First-principles data

Crystal  Symmetry  Case  Functional  Remark  Formation energy [eV per atom]  measured
Fe₂CoPt  P-6m2  -  optB88-vdW  -  0.04  -
Hf₂CoNi  Amm2  -  PET-OMat-S (machine-learned potential)  -  -0.47  -
NbFeNi₂  P4/mmm  -  SCAN  doubtful: it includes the strain energy of another functional's geometry  -0.12  -
Hf₃Pt₂Ni  P2₁/m  -  HSE06  -  -0.99  -
V2SnSb  Pmmm  1 + 1 superlattice  LAK  doubtful: it includes the strain energy of another functional's geometry  -0.06  -
MnFeNi₄Ga₂  P4/mmm  -  PBEsol  -  -0.26  -
Ir₂GaSn  P-6m2  -  PBEsol  -  -0.18  -
Sr₂Zn₂In₄SnPb  P4mm  superlattice period 1 + 1  LDA  doubtful: it includes the strain energy of another functional's geometry  -0.32  -
NiPtZn₆  P4/mmm  superlattice period 1 + 1  HSE06  doubtful: it includes the strain energy of another functional's geometry  -0.32  -
SrPbH₂O₂ClBr  P3m1  superlattice period 2 + 2  MACE-MPA-0 (machine-learned potential)  -  -1.74  -
Lu4Sb2BiAs  R-3m  1 + 1 superlattice  SOGGA11  doubtful: it includes the strain energy of another functional's geometry  -1.31  -
CsKCeI₅Br  Cm  superlattice period 1 + 1  r2SCAN  -  -1.75  -
NbMoWAl  P4/mmm  superlattice period 2 + 2  HSE06  -  0.01  -
Sc₄CoZnAlGa  R-3m  superlattice period 2 + 2  SevenNet-0 (machine-learned potential)  -  -0.47  -
Nb₃Co  Pm-3n  -  HSE06  -  0.13  -
NiIn₂  I4/mcm  -  AM05  -  -0.08  -
ZrCrV₄C₂  C2/m  superlattice period 2 + 2  SevenNet-0 (machine-learned potential)  -  -0.32  -
Sr₂Ca₄SeTe₅  C2/m  -  r2SCAN  -  -2.00  -
BaMg₃Ag₂  P6/mmm  -  HSE06  doubtful: it includes the strain energy of another functional's geometry  -0.19  -
PdNiSi  P4/nmm  -  r2SCAN  -  -0.65  -
Fe₃Si (triiron silicide)  Pm-3n  -  r2SCAN  doubtful  -0.22  Fe3Si (Fm-3m): formation enthalpy -94.1 kJ/mol (298 K)
Ca₂AgO₃  C2/m  -  r2SCAN  -  -2.22  -
TaRuCoAl  F-43m  -  r2SCAN  -  -0.59  -
SrPt₃B  P4mm  -  PET-OMAD-S (machine-learned potential)  -  -0.60  -